First-principles data

## 4H-silicon carbide, nearest-neighbor S(C)–Ti(Si) pair, 4H polytype, charge +1, spin 1/2, on the quasi-cubic site of C and the quasi-cubic site of Si, about Cs symmetry, nucleus: Ti with 4 C at 1.97 to 2.40 Å, 1 S at 2.39 Å and 1 Si at 2.64 Å, part of the defect and with the most spin
PBEsol on HSE06 geometries results
remark: transition-metal guests' couplings missed their lab check; not fully relaxed; the orbital term is left out, and may be large
A_dip(⁴⁷Ti) (A∥ = A_iso + 2A_dip): 8.61 MHz

## BN [F-43m], Ti on B's site, charge 0, spin 1/2, about D2d symmetry, nucleus: Ti with 4 N at 1.85 Å, part of the defect and with the most spin
hybrid DFT (HSE06) results
remark: transition-metal guests' couplings missed their lab check; the orbital term is left out, and may be large
A_dip(⁴⁷Ti) (A∥ = A_iso + 2A_dip): 15.8 MHz

## wurtzite aluminum nitride, nearest-neighbor O(N)–Ti(Al) pair, charge +1, spin 1/2, about Cs symmetry, nucleus: Ti with 3 N at 1.94 to 2.07 Å and 1 O at 2.10 Å, part of the defect and with the most spin
DD-PBE0 on HSE06 geometries results
remark: transition-metal guests' couplings missed their lab check; the orbital term is left out, and may be large
A_dip(⁴⁷Ti) (A∥ = A_iso + 2A_dip): 15.9 MHz

## magnesium oxide [#225], nearest-neighbor Ti(Mg)–V(O) pair, charge +1, spin 1/2, about C2v symmetry, nucleus: Ti with 5 O at 2.01 to 2.13 Å, part of the defect and with the most spin
hybrid DFT (HSE06) results
remark: transition-metal guests' couplings missed their lab check; the orbital term is left out, and may be large
A_dip(⁴⁷Ti) (A∥ = A_iso + 2A_dip): 16.8 MHz

## HfSiO4 [I41/amd], Ti on Hf's site next to a vacancy of O, charge -2, spin 1, about Cs symmetry, nucleus: Ti with 6 O at 2.21 to 2.55 Å, part of the defect and with the most spin
PBEsol on HSE06 geometries results
remark: transition-metal guests' couplings missed their lab check; the orbital term is left out, and may be large
A_dip(⁴⁷Ti) (A∥ = A_iso + 2A_dip): -5.36 MHz

## beta-Ga2O3 [C2/m], C on O's site next to Ti on Ga's site, charge 0, spin 1/2, on the Ga site with 6 O at a mean 2.00 Å and the O site with 3 Ga at a mean 1.87 Å, about Cs symmetry, nucleus: Ti with 1 C at 1.91 Å and 5 O at 1.92 to 2.15 Å, part of the defect, 1.91 Å from the atom with the most spin
PBEsol on HSE06 geometries results
remark: transition-metal guests' couplings missed their lab check; this charge is never the stable one; the orbital term is left out, and may be large
A_dip(⁴⁷Ti) (A∥ = A_iso + 2A_dip): 3.02 MHz